formula	space group	case	method	remark	result
tetragonal SnCuO2	P4mm	freestanding sheet, 2 layers	DFT-LDA	doubtful	density of states within about 0.2 eV of the Fermi level 0.414 states/eV per atom
zirconium monogermanide	-	(10-10)-oriented film, about 10 Å thick, with Si for the outermost Ge	DFT (PBE)	doubtful	density of states within about 0.2 eV of the Fermi level 0.308 states/eV per atom
tetragonal tungsten digermanide (100) surface	I4/mmm	5.0 Å film	r2SCAN+rVV10	-	density of states within about 0.2 eV of the Fermi level 0.476 states/eV per atom
vanadium carbide	-	(001)-oriented film, about 8 Å thick	DFT (PBEsol)	-	density of states within about 0.2 eV of the Fermi level 0.596 states/eV per atom
WMo	Imma	(010) surface, 6.7 Å film	DFT (PBE)	-	density of states within about 0.2 eV of the Fermi level 0.934 states/eV per atom
FeB4	-	(010) film, about 8 Å thick	DFT (PBEsol)	doubtful	density of states within about 0.2 eV of the Fermi level 0.369 states/eV per atom
Cu3Au-type PtCu3 (111) surface	-	10.8 Å film	DFT (PBE)	-	density of states within about 0.2 eV of the Fermi level 0.381 states/eV per atom
tetragonal HfWO4 (101) surface	P4/mmm	5.7 Å film	DFT (PBE)	-	density of states within about 0.2 eV of the Fermi level 0.685 states/eV per atom
trigonal Co2Pd (11-20) surface	P-3m1	5.3 Å film	DFT (PBE)	-	density of states within about 0.2 eV of the Fermi level 1.072 states/eV per atom; spin polarisation near the Fermi level -71.44 %; largest spin moment on one atom 1.998 μB
hexagonal MoPI	P63mc	freestanding sheet, 2 layers	r2SCAN+rVV10	-	density of states within about 0.2 eV of the Fermi level 0.491 states/eV per atom
NiSi2	-	(111) film, about 12 Å thick	revPBE	-	density of states within about 0.2 eV of the Fermi level 0.302 states/eV per atom
tetragonal InAgTe2	P-421m	-	DFT (PBE)	-	density of states within about 0.2 eV of the Fermi level 0.274 states/eV per atom